Calculated properties

Calculations on monoclinic ScTi$_{2}$Zn$_{2}$ (C2/m) with r2SCAN meta-GGA yield a Sc 3d PDOS per atom integrated over occupied states of 2.2, a normalized first moment of the occupied Sc 3d projected density of states about E$_{F}$ of -1.60 eV, a Ti 3d PDOS per atom integrated over occupied states of 3.1, a normalized first moment of the occupied Ti 3d projected density of states about E$_{F}$ of -1.25 eV, a Zn 3d PDOS per atom integrated over occupied states of 9.9 and a normalized first moment of the occupied Zn 3d projected density of states about E$_{F}$ of -7.33 eV. Calculations on Cs2SnS3 (C2/m) with HSE06 hybrid DFT yield a theoretical energy band gap of 3.51 eV. With r2SCAN meta-GGA, we obtain for monoclinic NaHgCdF$_{6}$ (Pc) an electron m* at 19° relative to [10$\bar{1}$] of 11 m₀. Calculations on triclinic C$_{8}$H$_{26}$Br$_{6}$O$_{4}$S$_{4}$Te (P$\bar{1}$) with r²SCAN+rVV10 yield an average Bader charge of C of -0.21 e, an average Bader charge of H of 0.14 e, an average Bader charge of O of -1.30 e, an average Bader charge of Te of 1.45 e, an average Bader charge of S of 1.18 e and an average Bader charge of Br of -0.51 e.